Computed values

MACE-MPA-0 (machine-learned potential) predicts that cubic Ca2RuH6 (Fm-3m) has a volume of 10.5 Å³/atom. r²SCAN predicts that RuNi4Si10 (R-3m) has a density of states within about 0.4 eV of the Fermi level of 0.240 states/eV per atom. r²SCAN+rVV10 predicts that a neutral Mo-site vacancy (VMo) in trigonal ZrMoSeTe3 (P3m1) (calculated in a cell of 24 atoms) has a density of states within about 0.4 eV of the Fermi level of 0.565 states/eV per atom. r²SCAN+D4+SOC predicts that a neutral Sb-site vacancy (VSb) (next to 1 Al and 3 In) in monoclinic ordered In0.5Al0.5As0.625Sb0.375 (Cm) (32-atom supercell, elemental reference states) (remark: doubtful: it includes the strain energy of another functional's geometry) has a defect formation energy of 2.42 eV. r²SCAN gives trigonal Hf8Al2C3N3 (P-3m1) a density of states within about 0.4 eV of the Fermi level of 0.241 states/eV per atom. HSE predicts that orthorhombic ordered FrZn0.5Cd0.5Sb0.75As0.25 (Imm2) has an energy of formation of -0.39 eV/atom. r²SCAN predicts that PtAuAl4 (P4/mmm) has a density of states within about 0.4 eV of the Fermi level of 0.345 states/eV per atom. optB86b-vdW predicts that cubic Fr2NbBr6 (Fm-3m) has a density of states within about 0.2 eV of the Fermi level of 1.274 states/eV per atom. r²SCAN predicts that tetragonal ordered ZrIn0.5Al0.375Ga0.125 (I4/mmm) has a volume of 20.5 Å³/atom. r²SCAN+rVV10 gives a Mg-on-Ag substitution (MgAg) in monoclinic FrAg2CuSe2 (C2/m) (site fraction 1/8) (remark: doubtful: the moment doesn't fit the electron count, so bands are partly filled on this k-mesh) a calculated widest gap near the Fermi level of 1.560 eV and a calculated gap between filled and empty levels of 0.000 eV. r²SCAN+rVV10 gives triclinic K3ScH5F (P1) a volume of 17.6 Å³/atom. r²SCAN gives a sheet of orthorhombic copper carbodiimide (Cmcm) (1 monolayer) (remark: doubtful: it includes the strain energy of another functional's geometry) an energy of formation of 0.33 eV/atom. r²SCAN gives orthorhombic MnCoGe(0 0 1) (7.0 Å thick film) a density of states within about 0.2 eV of the Fermi level of 0.651 states/eV per atom, a spin polarisation near the Fermi level of -24.27 % and a largest spin moment on one atom of 3.785 μB. LDA predicts that a Li-on-Cu substitution (LiCu) in tetragonal UCuAs2 (P4/nmm) (site fraction 1/8) has a density of states within about 0.4 eV of the Fermi level of 1.639 states/eV per atom, a spin polarisation near the Fermi level of 73.60 %, a net spin moment of the cell of 17.19 μB and a largest spin moment on one atom of 1.872 μB. r²SCAN gives a (001) film of SrMg2Ag (≈13 Å thick, Mg → Zn substitution at the outermost Mg sites) (remark: doubtful) a density of states within about 0.2 eV of the Fermi level of 0.514 states/eV per atom. r²SCAN gives rhombohedral Y3ScO6 (R-3) a lattice constant a of 9.444 Å and a lattice constant c of 10.96 Å.